Simulation summary

interstitial F in the subsurface of Si-terminated ZrSi₂(021) (axes c < a < b, the most weakly bound atom of an adsorbed layer of 4.9 F atoms/nm² (3 per cell), with the others left on the surface, most stable site up to 2.58 Å deep) was studied in rev-vdW-DF2 (remark: this method missed its lab check on pure metals; metastable, as a structure with another adatom moved lies lower), where its energy difference ΔE with respect to F at the surface adsorption site equals 2.73 eV.
Within BEEF-vdW on rescaled rev-vdW-DF2 geometries, interstitial F beneath the Si-terminated (10-11) surface of hexagonal MoSi₂ (fluorine overlayer of 9.8 atoms/nm² (7 per cell), most loosely bound atom at its most stable interstitial site 2.15–4.3 Å deep, others left adsorbed) (remark: the same calculation in rev-vdW-DF2 missed its lab check on pure metals; metastable, as a structure with a displaced host atom lies lower; reference state: metastable, as a structure with a displaced host atom lies lower) is found to have an energy difference ΔE with respect to F at the surface adsorption site of 4.60 eV.
subsurface interstitial F under the Al-terminated NiAl(100) surface (1.5 F atoms/nm², most stable site 2.15 to 4.3 Å deep) was studied in BEEF-vdW on rescaled rev-vdW-DF2 geometries (remark: the same calculation in rev-vdW-DF2 missed its lab check on pure metals), where its energy difference ΔE with respect to F at the surface adsorption site equals 5.03 eV.
subsurface F interstitial in Ru/Si-terminated RuSi(110) with the CsCl structure (fluorine overlayer of 9.6 atoms/nm² (7 per cell), most loosely bound atom at its most stable interstitial site 2.15–4.3 Å deep, others left adsorbed) was studied in BEEF-vdW on rescaled rev-vdW-DF2 geometries (remark: the same calculation in rev-vdW-DF2 missed its lab check on pure metals; reference state: metastable, as a structure with another adatom moved lies lower), where its energy difference ΔE with respect to F at the surface adsorption site equals 3.62 eV.